DFT results

Within HSE06, an Al vacancy (V_{Al}) in theta-alumina (charge 0, spin 3/2, on the Al site with 4 O at a mean 1.77 Å, about C2 symmetry, nucleus: Al with 6 O at 1.86 to 2.03 Å, 4.35 Å from the atom with the most spin, mean of 2 alike) (remark: the ground state is unsure; the isotropic part lacks core polarization) is found to have a smallest-magnitude principal value of the ²⁷Al hyperfine tensor of -3.04 MHz, an intermediate-magnitude principal value of the ²⁷Al hyperfine tensor of -3.77 MHz and a largest-magnitude principal value of the ²⁷Al hyperfine tensor of -4.04 MHz. C at the N position (C_{N}) in wurtzite aluminum nitride (P63mc, #186) (charge +2, spin 1/2, about Cs symmetry, nucleus: Al with 3 N at 1.81 Å and 1 C at 2.00 Å, 2.0 Å from the atom with the most spin) was studied in HSE06 (remark: this charge is never the stable one; the ground state is unsure; the isotropic part lacks core polarization), where its smallest-magnitude principal value of the ²⁷Al hyperfine tensor equals -8.77 MHz, its intermediate-magnitude principal value of the ²⁷Al hyperfine tensor equals -10.8 MHz and its largest-magnitude principal value of the ²⁷Al hyperfine tensor equals -12.2 MHz. Within HSE06, a substitutional Al atom adjacent to a Cr interstitial defect (Al_{Si}–Cr_{i}) in diamond cubic silicon (charge 0, spin 5/2, about C3v symmetry, nucleus: Al with 4 Si at 2.36 to 2.49 Å and 1 Cr at 2.51 Å, part of the defect, 2.51 Å from the atom with the most spin) (remark: the isotropic part lacks core polarization) is found to have a smallest-magnitude principal value of the ²⁷Al hyperfine tensor of -7.42 MHz, an intermediate-magnitude principal value of the ²⁷Al hyperfine tensor of -7.92 MHz and a largest-magnitude principal value of the ²⁷Al hyperfine tensor of -7.92 MHz. Al at the Sn position (Al_{Sn}) in rutile tin dioxide (P42/mnm, #136) (charge 0, spin 1/2, about C2v symmetry, nucleus: Al with 6 O at 1.85 to 2.12 Å, part of the defect, 2.12 Å from the atom with the most spin) was studied in HSE06 (remark: the isotropic part lacks core polarization), where its smallest-magnitude principal value of the ²⁷Al hyperfine tensor equals -9.65 MHz, its intermediate-magnitude principal value of the ²⁷Al hyperfine tensor equals -12.3 MHz and its largest-magnitude principal value of the ²⁷Al hyperfine tensor equals -12.5 MHz. Al at the Ga position adjacent to interstitial O (Al_{Ga}–O_{i}) in InGaZnO4 (IGZO) (P2/m, #10) (Ga and Zn ordered in rows, charge +1, spin 1/2, about Cs symmetry, nucleus: Al with 5 O at 1.81 to 1.95 Å, part of the defect, 1.95 Å from the atom with the most spin) was studied in HSE06 (remark: the isotropic part lacks core polarization), where its smallest-magnitude principal value of the ²⁷Al hyperfine tensor equals -4.19 MHz, its intermediate-magnitude principal value of the ²⁷Al hyperfine tensor equals -6.98 MHz and its largest-magnitude principal value of the ²⁷Al hyperfine tensor equals -7.34 MHz.